| Compound | Space group | Case | Method | Remark | Result |
|---|---|---|---|---|---|
| alpha-MoSi2 | I4/mmm | - | DFT-HSE06 | not checked against measurements | areal ballistic conductance for transport normal to the (001) plane 0.0920 ×10¹⁵ S/m²; areal ballistic conductance for transport normal to the (100) plane 0.0914 ×10¹⁵ S/m²; areal ballistic conductance for transport normal to the (110) plane 0.0961 ×10¹⁵ S/m²; areal ballistic conductance for transport normal to the (101) plane 0.103 ×10¹⁵ S/m²; areal ballistic conductance for transport normal to the (111) plane 0.101 ×10¹⁵ S/m²; average Sharvin conductance per unit area over all plane orientations 0.103 ×10¹⁵ S/m² |
| Ca2Cu2Ga | Immm | r2SCAN structure, axes a < b < c | r²SCAN with spin–orbit coupling | - | areal ballistic conductance for transport normal to the (111) plane 0.538 ×10¹⁵ S/m² |